{"formula": "Y2C", "sg": "R-3m", "case": "+3% uniaxial strain along [0001]", "xc": "PBEsol", "mean strain normal to the load axis [%]": -0.291}
{"formula": "sodium indate (NaInO₂)", "sg": "R-3m, rhombohedral", "case": "under uniaxial strain of +1% in the [0001] direction", "xc": "PBEsol", "mean strain normal to the load axis [%]": -0.145}
{"formula": "AlB2-type yttrium diboride", "case": "under uniaxial strain of +1% in the [11-20] direction", "xc": "PBEsol", "mean strain normal to the load axis [%]": -0.146}
{"formula": "rutile magnesium difluoride", "case": "under uniaxial strain of +2% in the [001] direction", "xc": "PBEsol", "mean strain normal to the load axis [%]": -0.561}
{"formula": "AlBP₂", "sg": "P3m1, trigonal", "case": "under uniaxial strain of +3% in the [1-100] direction", "xc": "PBEsol", "mean strain normal to the load axis [%]": -0.482}
{"formula": "1T-palladium ditelluride", "case": "under uniaxial strain of -1.5% in the [11-20] direction", "xc": "PBEsol", "mean strain normal to the load axis [%]": 0.564}
{"formula": "PtS", "sg": "P42/mmc", "case": "-0.75% uniaxial strain along [001]", "xc": "PBEsol", "mean strain normal to the load axis [%]": 0.378}
{"formula": "otavite (cadmium(II) carbonate)", "case": "under uniaxial strain of +0.75% in the [0001] direction", "xc": "PBEsol", "mean strain normal to the load axis [%]": -0.207}
{"formula": "ordered Sc₀.₅Al₀.₅N", "sg": "R3m, rhombohedral", "case": "under uniaxial strain of -1.6% in the [1-100] direction", "xc": "PBEsol", "mean strain normal to the load axis [%]": 0.474}
{"formula": "breithauptite (NiSb)", "sg": "P63/mmc", "case": "-1.5% uniaxial strain along [0001]", "xc": "PBEsol", "mean strain normal to the load axis [%]": 0.470}